- monoclinic HfO₂(1̄11) hydroxylated to 2.3 bridged and 2.3 terminal OH groups/nm², C atom (bonded to 3 H and C; one of 2 alike) of intact adsorbed Hf(MeCp)2Me(OMe), adsorption density 0.76 nm⁻²: r²SCAN ΔSCF on r²SCAN+rVV10 geometries (remark: its lab check passed, but had no case like this) core-level C 1s binding energy (from the vacuum level of the adsorbate-free surface, calibrated to one measured line) 289.80 eV
- elementary step *RhCl3 + *AlH2 → *AlH2Cl + *RhCl2 on the Rh(111) surface: optB88-vdW//rev-vdW-DF2 (remark: this method puts whole depositions too far uphill; a bond is so stretched that an adsorbate may be little more than its pieces) reaction energy (each species adsorbed separately) -0.88 eV
- InGaZnO4 (space group P2/m), Sn on Ga's site next to a vacancy of Ga, with its cations ordered, in its lowest form at each charge: HSE06 (remark: not checked against measurements) change in formation energy at a hydrostatic volume change of -1.5% (charge -2, Fermi level at the valence band top) 174 meV, change in formation energy at a hydrostatic volume change of +1.5% (charge -2, Fermi level at the valence band top) -202 meV, change in formation energy at -2% biaxial strain in the (001) plane (charge -2, Fermi level at the valence band top) 487 meV, change in formation energy at +2% biaxial strain in the (001) plane (charge -2, Fermi level at the valence band top) -531 meV, change in formation energy at -1% strain under uniaxial stress along [100] (charge -2, Fermi level at the valence band top) 41 meV, change in formation energy at +1% strain under uniaxial stress along [100] (charge -2, Fermi level at the valence band top) -47 meV
- post-reaction complex of the ligand exchange MoOF₄ + Al(CH₃)₃ → MoO(CH₃)F₃ + Al(CH₃)₂F in the gas phase, in the singlet electronic state: ωB97M-V//ωB97X-D3(BJ) (ωB97X-V for some structures) (remark: not checked against measurements) enthalpy at 298 K relative to the separated reactants -192.4 kJ/mol
- gas-phase dissociative ionization e⁻ + Ge(O)Me → GeMe + O⁺ + 2 e⁻: ωB97M-V//ωB97X-D3(BJ) (remark: not checked against measurements) thermochemical threshold energy at 0 K 18.32 eV
- Ta at the Σ13 (510)[001] symmetric tilt grain boundary in bcc Mo, substituting for Mo, 3.95 solute atoms per nm²: r²SCAN shortest Ta-Mo distance 2.93 Å, shortest Ta-Ta distance 3.15 Å, Bader charge of the Ta solute 0.65 e, expansion normal to the boundary, relative to the clean one 0.08 Å
- β-Si₃N₄, substitutional Ge on the Si site (Ge_Si), charge -1, spin 1/2, about Cs symmetry, nucleus: N with 3 Si at 1.74 Å, 3.0 Å from the atom with the most spin: DD-PBE0 on HSE06 geometries (remark: this charge is never the stable one) isotropic ¹⁴N hyperfine coupling a 4.28 MHz, axial ¹⁴N hyperfine coupling b (A∥ = a + 2b) 0.89 MHz, quadrupole coupling eQVzz/h of ¹⁴N -2.32 MHz, net spin on the atom (in its Voronoi cell) 0.036 electrons
- bare AlN(10-10), etch step CHF3(g) → CF2 (near the surface, with no covalent bond to it) + F (on 1 Al) + H (on 1 N) (CHF3 breaking its C-F bond), 0.93 nm² cell: r²SCAN+rVV10 (remark: charges from the smooth valence density) Bader charge of the reacting Al atom at the transition state 2.43 e, Bader charge of the reacting N atom at the transition state -2.24 e, Bader charge of the reacting C atom at the transition state 1.46 e, Bader charge of the reacting F atom at the transition state -0.72 e
- hydroxylated α-Al₂O₃(0001) (15.3 bridging OH/nm²), Cl atom (in Cl2Ti; bonded to Ti; one of 2 alike) of the adsorbed product of the step O-H* + O-TiCl3* → (O)2TiCl2* + HCl (earlier: TiCl4 binds at O-H and loses Cl as HCl), adsorption density 0.73 nm⁻²: r²SCAN ΔSCF on r²SCAN+rVV10 geometries (remark: its lab check passed, but had no case like this; the product may have lower forms) core-level Cl 2p3/2 binding energy (from the vacuum level of the adsorbate-free surface, calibrated to one measured line) 202.34 eV
- gaseous Mo(CO)(PH3), name: carbonyl(phosphine)molybdenum: binary-encounter-Bethe (BEB) theory on Hartree-Fock orbitals with an ωB97M-V threshold (remark: not checked against measurements; Hartree-Fock's electronic state may differ from DFT's; a ground state's spin is unsure) total electron-impact ionization cross section at 8 eV 0.455 Å², total electron-impact ionization cross section at 10 eV 1.41 Å², total electron-impact ionization cross section at 12 eV 2.48 Å², total electron-impact ionization cross section at 15 eV 4.15 Å², total electron-impact ionization cross section at 20 eV 7.22 Å², total electron-impact ionization cross section at 30 eV 11.1 Å²
- gas-phase reaction MnI2 → MnI + I: ωB97M(2)//PBE0-D3(BJ) bond dissociation enthalpy at 298 K 311.4 kJ/mol
- ZrSiO4 (space group I41/amd), As on O's site: HSE06 (remark: a further charge may be stable; not checked against measurements) highest stable charge 5 e, lowest stable charge -1 e
- the gas-phase oxidative addition Ru(dmbd)(CO)2 + CH3CH2I → Ru(C2H5)(dmbd)I(CO)2, dmbd: 2,3-dimethylbutadiene: transition-state theory with Eckart tunneling on PW6B95-D3(BJ)//ωB97X-D3(BJ) (remark: the same calculation in ωB97M-V missed its lab check on rates; may be far slower at low pressure; backside and radical paths weren't searched) log10 of the rate constant in cm³ molecule⁻¹ s⁻¹ (100 °C, high-pressure limit) -22.8, log10 of the rate constant in cm³ molecule⁻¹ s⁻¹ (200 °C, high-pressure limit) -21.4, log10 of the rate constant in cm³ molecule⁻¹ s⁻¹ (300 °C, high-pressure limit) -20.4, log10 of the rate constant in cm³ molecule⁻¹ s⁻¹ (400 °C, high-pressure limit) -19.7
- rhombohedral MoS₂, substitutional B on the Mo site (B_Mo): DD-RSH-CAM (remark: this method missed its lab check) transition level above valence band (0/-1) 0.28 eV, transition level below conduction band (0/-1) 1.10 eV, transition level above valence band (-1/-2) 0.87 eV, transition level below conduction band (-1/-2) 0.51 eV
- interstitial H in amorphous In-Ga-Zn oxide (In:Ga:Zn = 3:2:1): r²SCAN (remark: a learned potential made the glass; not checked against measurements; the RPA puts such levels lower in energy) standard deviation over samples of the transition level (+1/-1, between each charge's most stable site, counting only the hydride at -1) 0.14 eV
- SiH3OC(CH3)(CHC(CH3)(O)) adsorbed on Ru/Si-terminated CsCl-type RuSi(110): rev-vdW-DF2 (remark: a lower, chelated state may have been missed) zero-point energy change on adsorption -0.07 eV, net Bader charge on the adsorbate -0.79 e, work function change on adsorption (one adsorbate per 0.97 nm²) -0.77 eV, highest harmonic wavenumber of the adsorbate 3051 cm-1
- Ti(NH₂)Br₂ adsorbed on the N/Ti-terminated TiN(100) surface: r²SCAN+rVV10//rev-vdW-DF2 (remark: the same calculation in rev-vdW-DF2 missed its lab check) formation energy (against Ti(s), HBr(g), NH3(g) and H2(g)) -5.83 eV
- bare (111) face of copper, reaction RuCp2 → C10H9Ru* + H* (by C-H scission; RuCp2 = bis(cyclopentadienyl)ruthenium) at a full inhibitor layer of ethanol (bound by EtOH → C2H5O* + ½ H2; 4.7 per nm²), less one molecule per cell,, 1.48 nm² supercell, gas pressure 10 Pa: transition-state theory on optB88-vdW//r²SCAN+rVV10 (remark: not checked against measurements; an unconfirmed saddle; the inhibitors move aside, over an unknown barrier; with estimated vibrations) Arrhenius activation energy of the reaction from the adsorbed state (250 °C) 1.73 eV, log10 of the rate constant of the reaction from the adsorbed state in s⁻¹ (250 °C) -3.9, log10 of the reverse rate constant in s⁻¹ (250 °C) 3.6, log10 of the reaction probability per collision (250 °C) -14.0
- gaseous IrOCl, name: chlorooxoiridium: ωB97X-D3(BJ) zero-point energy 0.100 eV
- the aqueous conversion of [Zn(C10H12N2O8)]²⁻ (octahedral, singlet, ligand bound by 2 amine N and 4 carboxyl O) to [Zn(C10H12N2O8)(H2O)]²⁻ (octahedral, singlet, ligand bound by 2 amine N and 3 carboxyl O), balanced by liquid water; ligand, in any protonation state: ethylenediaminetetraacetate: ωB97M-V/SMD//B3LYP-D4 with 12 explicit outer waters and a learned potential's vibrations (remark: not checked against measurements; unsure by about 10 kJ/mol) standard Gibbs energy change at 25 °C 10.0 kJ/mol
- unsupported (001) nanosheet comprising 2 cationic layers of antipolar Pbca-Hf₀.₅Zr₀.₅O₂, indices based on a 10.0 × 5.2 × 5.1 Å unit cell, layered Hf/Zr ordering, bare surfaces: LDA on r²SCAN+rVV10 geometries (remark: not checked against measurements; the film left that phase as it relaxed, and what it became depends on the search) excess energy per surface area (mean of both faces, relative to the crystal) 1.670 J/m², energy relative to the bulk monoclinic (P21/c) phase 1395.8 meV per cation, magnitude of the difference between its faces' vacuum levels 0.57 eV
- low quartz (SiO₂), missing Si atom next to the H interstitial (v_Si–Hᵢ), charge 0, spin 1/2, about C1 symmetry, nucleus: Si with 4 O at 1.60 to 1.62 Å, 3.6 Å from the atom with the most spin: HSE06 (remark: the isotropic part lacks core polarization) isotropic ²⁹Si hyperfine coupling a -0.14 MHz, axial ²⁹Si hyperfine coupling b (A∥ = a + 2b) -0.30 MHz
- amorphous Ga-Zn oxide (Ga:Zn = 1:5), O atom (of a hydroxyl; neighbours Zn at 1.93 Å (which has 4 O), Zn at 2.06 Å (4 O); H at 0.988 Å; 0.99 Å from the defect) at interstitial H (charge -1; as a hydroxyl; nearest metals Zn at 2.4 Å, Zn at 2.4 Å, Zn at 2.6 Å, Zn at 2.6 Å and Zn at 3.3 Å): r²SCAN ΔSCF (remark: a learned potential made the glass; it may ionize in a larger cell; metals trap two of the electrons, and in HSE06 such forms are almost never as stable as charge +1; includes a lasting rearrangement of the glass; without the cell's charged background, about 0.2 eV higher per unit of positive charge) core-level O 1s binding-energy shift (relative to its element's mean in the defect-free film) 0.43 eV
- (2×1)-reconstructed Si₀.₅Ge₀.₅(100) surface with each dimer atom terminated by one hydrogen atom, etch step (*Ge)(*Si)Si(OH)2 + H2O(g) → (*Si)Si(OH)3 + *GeH (H2O breaking the Si-Ge back bond; once the site has reacted with 1 H2O), at the Si that starts bonded to O at 1.64, O at 1.65, Si at 2.36 and Ge at 2.40 Å, whose 2.40 Å bond breaks, 1.22 nm² cell: HSE06-D3(BJ)//r²SCAN+rVV10 with a ωB97M-V cluster correction (remark: not checked against measurements; one random arrangement of the alloy) adsorption energy before reaction (negative if bound) -0.46 eV, reaction energy (from the separated reactants to the product) -0.72 eV